Simulation summary

* Re2WTe4 (P-1), temperature: 600, bands: hse06, carriers: electrons, doping: 19: r2SCAN's bands fitted to HSE06's (with spin-orbit coupling) input bandgap (HSE06+SOC) 0.73 eV
* W2ZnO6 (P21/c): r²SCAN net magnetization 0.00 μB per atom
* GaSi4As (Imm2), temperature: 300: r²SCAN κL,c(300 K) from DFT (r2SCAN) + phonon BTE 37.91 W/m-K
* GaZn2LiO4 (I-42m), temperature: 300: r²SCAN LTC in the direction of easiest heat flow at 300 K from the phonon Boltzmann equation at the r2SCAN level 28.55 W/m-K, average lattice thermal conductivity κL at 300 K without isotope scattering (Boltzmann transport equation, r2SCAN) 25.88 W/m-K, 4-phonon to total scattering rate ratio for heat-carrying modes (phonon BTE, r2SCAN, 300 K) 6.8 %, κ-weighted median phonon MFP (r2SCAN, BTE, 300 K) 103.6 nm, aa component of the lattice thermal conductivity tensor at 300 K (BTE with r2SCAN force constants) 22.31 W/m-K, κL along b at 300 K (r2SCAN, phonon BTE) 22.31 W/m-K
* VYGe3 (P63/mmc): r²SCAN formation enthalpy -0.52 eV per atom
* Bi3Li3Te2O12 (Ia-3d): r²SCAN cell volume per atom 12.4 A^3/atom
* CaTa3ON5 (P1): HSE cell volume per atom 12.1 A^3/atom
* Lu2Li2CO2 (R-3m): r²SCAN static dielectric constant ε0 52.4
* AgCdZn2 (Pmn21): r²SCAN theoretical density 8.79 g/cm^3, cohesive energy per atom 1.72 eV per atom, DOS at the Fermi level 0.239 per eV per atom
* MgCaSi (Pnma), (001)-oriented surface: r²SCAN surface formation energy 0.93 J m⁻²
* IrBO3 (P63/m): HSE theoretical minimum vertical gap between the valence and conduction bands 2.99 eV, theoretical band gap in the presence of spin-orbit coupling 2.62 eV, theoretical density 7.83 g/cm^3, energy relative to competing phases 211 meV per atom
* AlZnBS4 (I-4): r²SCAN cell volume per atom 18.7 A^3/atom